Sb hopping along Si⁰-Si³⁺-O at a Si(110)/SiO2 interface, model A (entry 43: Si-Si 2.37 Å, Si-O-Si 145°) at -1.2% strain by PET-MAD (a learned potential) → reaction energy ΔE for the diffusion step 0.953 eV, hopping barrier 1.44 eV
N hopping along Si³⁺-B(for O)-Si⁴⁺ at a thick Si(001)/SiO2 interface, model B (across 33: Si-O-Si 173°) at +5.0% strain by PET-MAD (a learned potential) → reaction energy ΔE for the diffusion step -0.263 eV, hopping barrier 1.80 eV
Si(001)/SiO2 interface (model A, ε = +0.7%) with Si hopping via O-Si⁴⁺-O around site 31 (θ(Si-O-Si) = 161°, 148°) by PET-MAD (a learned potential) → reaction energy ΔE for the diffusion step -0.647 eV, hopping barrier 0.514 eV
selenium diffusing across site 12 along the 136° Si³⁺-O-Si⁴⁺ bridge at the SiO2/Si(110) interface (model C) by PET-MAD (a learned potential) → reaction energy ΔE for the diffusion step -0.222 eV, hopping barrier 0 eV
Si(001)/SiO2 interfacial Be hop (path Si⁰-Si³⁺-O, model B, entry #5, r(Si-Si) = 2.34 Å, θ(Si-O-Si) = 137°, strain -1.5%) by PET-MAD (a learned potential) → reaction energy ΔE for the diffusion step -0.339 eV, hopping barrier 0.193 eV
O–Si(IV)–O jump of lithium at the model H interface between Si(110) and SiO2 (around site 5, with Si–O–Si angles of 114° and 134°) by HSE06 (CP2K, on a learned potential's structure) → reaction energy ΔE for the diffusion step -0.0297 eV, hopping barrier 0.176 eV
Si hopping along C(for Si⁰)-C(for Si¹⁺)-O at a Si(110)/SiO2 interface, model A (entry 46: Si-Si 2.36 Å, Si-O-Si 146°) at -2.0% strain by r2SCAN (VASP, on a learned potential's structure) → reaction energy ΔE for the diffusion step -0.414 eV, hopping barrier 0.744 eV
O hopping along Si²⁺-O-Si³⁺ at a Si(001)/SiO2 interface, model B (across 24: Si-O-Si 152°) at +7.5% strain by PET-MAD (a learned potential) → reaction energy ΔE for the diffusion step 0.000 eV, hopping barrier 0 eV
B diffusion step along O-Si⁴⁺-O (site 4, θ(Si-O-Si) = 115°, 117°) in an amorphous SiO2 network with a VO defect by PET-MAD (a learned potential) → reaction energy ΔE for the diffusion step 0.984 eV, hopping barrier 2.63 eV
C diffusion step along O-Si⁴⁺-O (site 63, θ(Si-O-Si) = 127°, 147°) in an amorphous SiO2 network with a VO defect by PET-MAD (a learned potential) → reaction energy ΔE for the diffusion step -1.38 eV, hopping barrier 1.38 eV